* amorphous HfO2 with 6.7 OH groups/nm², C atom (bonded to 2 H and O, and to O of the surface) of intact adsorbed HCHO, coverage 0.84 × 10¹⁴ cm⁻²: r2SCAN ΔSCF on r2SCAN+rVV10 geometries (remark: not checked against measurements; one small patch, and a learned potential made the glass; at best metastable, as a reacted form is lower; a bond of the surface opens) C 1s core-level shift (CLS) referenced to C coordinated by 2 H and O in gas-phase HCHO -1.55 eV, initial-state C 1s CLS vs. C bonded to 2 H and O in gas-phase HCHO 0.31 eV, screening (final-state) component of the C 1s XPS shift relative to C bonded to 2 H and O in free HCHO molecules -1.86 eV
* the reaction Mo(CH3)Cl3* + H* → MoCl3* + CH4* on Mo(111): harmonic transition-state theory on rev-vdW-DF2 (remark: this method missed its lab check on barriers; only an estimate, as no saddle converged; further bonds break past the saddle) lg(kf/s⁻¹) at 200 °C, site-normalised, unit coverages 5.7, lg(kf/s⁻¹) at 300 °C, site-normalised, unit coverages 7.1, lg(kf/s⁻¹) at 400 °C, site-normalised, unit coverages 8.2, log10 of the reverse rate coefficient in s⁻¹ per surface site at 300 °C, for unit coverages of the reacting species 3.9
* Ir(hfac)(CO)2 adsorbed on Ir(111) precovered with 11.2 Al per nm², 1.61 nm² cell, hfac: hexafluoroacetylacetonate: r2SCAN+rVV10//rev-vdW-DF2 (remark: the same calculation in rev-vdW-DF2 missed its lab check on clean surfaces; the surface itself rearranges; it may split as it lands; the search may have missed a lower arrangement of the layer) binding energy to the surface (negative if bound) -6.49 eV
* 4H-SiC (P63mc), Sc on Si's site next to a vacancy of C, 4H polytype, charge -2, spin 1/2, on the hexagonal site of C and the quasi-cubic site of Si, about Cs symmetry, nucleus: C with 4 Si at 1.85 to 1.90 Å, 3.58 Å from the atom with the most spin, mean of 2 alike: hybrid DFT (HSE06) smallest-magnitude principal component of the carbon-13 HFC tensor 6.94 MHz, principal ¹³C hyperfine coupling constant of intermediate magnitude 7.37 MHz, largest-magnitude principal value of the ¹³C hyperfine tensor 12.8 MHz, core-polarization correction to the ¹³C Fermi-contact hyperfine coupling -1.37 MHz